InGaZnO4 (amorphous), Ga atom (bonded to 4 O; 2.41 Å from the defect) at interstitial H (charge +1; as a hydroxyl; nearest metals Ga at 2.3 Å, Ga at 2.4 Å, Zn at 2.6 Å, Zn at 2.6 Å and Ga at 2.9 Å) / r2SCAN meta-GGA (remark: such values missed their lab check; a learned potential made the glass) / quadrupole coupling C_Q of ⁷¹Ga 17.0 MHz / field-gradient asymmetry η 0.36
amorphous Ga2O3, Ga atom (bonded to 4 O; 3.72 Å from the defect) at an O vacancy holding one H (charge +1; as H on metal; the missing O was bonded to 3 Ga; nearest metals Ga at 1.7 Å, Ga at 1.9 Å, Ga at 2.1 Å, Ga at 3.3 Å and Ga at 3.4 Å) / LAK on r2SCAN geometries (remark: such values missed their lab check; a learned potential made the glass) / quadrupole coupling C_Q of ⁷¹Ga 30.4 MHz
a-Ga-Zn-O (cation ratio Ga:Zn = 1:1), Ga atom (bonded to 5 O at 1.84 to 2.14 Å), defect-free, quenched sample 2 / r2SCAN meta-GGA (remark: such values missed their lab check; a learned potential made the glass) / quadrupole coupling C_Q of ⁷¹Ga -13.3 MHz / field-gradient asymmetry η 0.83
a-In-Ga-O (cation ratio In:Ga = 1:2), Ga atom (bonded to 5 O; 3.64 Å from the defect) at an O vacancy holding one H (charge -1; as H on metal; the missing O was bonded to 1 In and 3 Ga; nearest metals In at 2.0 Å, Ga at 2.1 Å, Ga at 2.2 Å, Ga at 2.4 Å and Ga at 3.2 Å) / LAK on r2SCAN geometries (remark: such values missed their lab check; a learned potential made the glass; metals trap two of the electrons, and in HSE06 such forms are almost never as stable as charge +1) / quadrupole coupling C_Q of ⁷¹Ga -18.2 MHz
amorphous In-Ga-Zn oxide (In:Ga:Zn = 3:1:2), Ga atom (bonded to 5 O; 2.62 Å from the defect) at interstitial H (charge -1; as a hydroxyl; nearest metals Zn at 2.5 Å, Ga at 2.6 Å, Zn at 2.6 Å, Zn at 2.6 Å and In at 2.7 Å) / HSE06 on r2SCAN geometries (remark: such values missed their lab check; a learned potential made the glass; it may ionize in a larger cell; metals trap two of the electrons, and in HSE06 such forms are almost never as stable as charge +1; includes a lasting rearrangement of the glass) / quadrupole coupling C_Q of ⁷¹Ga 11.5 MHz
a-In–Ga–Zn–O with cation ratio In:Ga:Zn = 1:3:2, Ga atom (bonded to 5 O; to 4 O without the defect; 3.84 Å from the defect) at an O vacancy holding one H (charge -1; as H on metal; the missing O was bonded to 1 In, 1 Ga and 1 Zn; nearest metals Zn at 1.8 Å, In at 2.3 Å, Ga at 2.8 Å, Zn at 3.2 Å and Ga at 3.5 Å) / LAK on r2SCAN geometries (remark: such values missed their lab check; a learned potential made the glass; metals trap two of the electrons, and in HSE06 such forms are almost never as stable as charge +1; includes a lasting rearrangement of the glass) / quadrupole coupling C_Q of ⁷¹Ga -15.2 MHz
a-In–Ga–Zn–O with cation ratio In:Ga:Zn = 2:2:1, Ga atom (bonded to 4 O at 1.80 to 1.93 Å), defect-free, quenched sample 4 / r2SCAN meta-GGA (remark: such values missed their lab check; a learned potential made the glass) / quadrupole coupling C_Q of ⁷¹Ga 24.2 MHz / field-gradient asymmetry η 0.10
amorphous In-Ga-Zn oxide (In:Ga:Zn = 3:2:1), Ga atom (bonded to 4 O; 3.42 Å from the defect) at interstitial H (charge -1; as H on metal; nearest metals Zn at 1.8 Å, In at 1.9 Å, Ga at 2.9 Å, Zn at 3.1 Å and In at 3.1 Å) / r2SCAN meta-GGA (remark: such values missed their lab check; a learned potential made the glass; usually not the lowest form at this charge) / quadrupole coupling C_Q of ⁷¹Ga -21.1 MHz / field-gradient asymmetry η 0.72
a-Ga-Zn-O (cation ratio Ga:Zn = 5:1), Ga atom (bonded to 4 O; to 5 O without the defect; 2.14 Å from the defect) at an O vacancy (charge +2; the missing O was bonded to 4 Ga; nearest metals Ga at 1.9 Å, Ga at 2.1 Å, Ga at 2.2 Å, Ga at 2.4 Å and Ga at 3.6 Å) / r2SCAN meta-GGA (remark: such values missed their lab check; a learned potential made the glass) / quadrupole coupling C_Q of ⁷¹Ga 14.3 MHz / field-gradient asymmetry η 0.64
a-Ga-Zn-O (cation ratio Ga:Zn = 1:5), Ga atom (bonded to 4 O; 3.47 Å from the defect) at interstitial H (charge -1; as H on metal; nearest metals Zn at 1.6 Å, Zn at 1.7 Å, Zn at 3.2 Å, Zn at 3.2 Å and Zn at 3.2 Å) / LAK on r2SCAN geometries (remark: such values missed their lab check; a learned potential made the glass; usually not the lowest form at this charge) / quadrupole coupling C_Q of ⁷¹Ga 26.4 MHz
amorphous In-Ga-Zn oxide (In:Ga:Zn = 1:1:2), Ga atom (bonded to 4 O; 3.88 Å from the defect) at interstitial H (charge +1; as a hydroxyl; nearest metals In at 2.5 Å, Zn at 2.5 Å, Zn at 2.5 Å, Ga at 2.9 Å and In at 3.2 Å) / HSE06 on r2SCAN geometries (remark: such values missed their lab check; a learned potential made the glass) / quadrupole coupling C_Q of ⁷¹Ga -15.7 MHz
a-Ga-Zn-O (cation ratio Ga:Zn = 1:2), Ga atom (bonded to 5 O; to 4 O without the defect; 3.92 Å from the defect) at interstitial H (charge -1; as H on metal; nearest metals Zn at 1.6 Å, Zn at 1.6 Å, Zn at 2.6 Å, Zn at 2.8 Å and Zn at 3.5 Å) / HSE06 on r2SCAN geometries (remark: such values missed their lab check; a learned potential made the glass; usually not the lowest form at this charge; includes a lasting rearrangement of the glass) / quadrupole coupling C_Q of ⁷¹Ga 23.4 MHz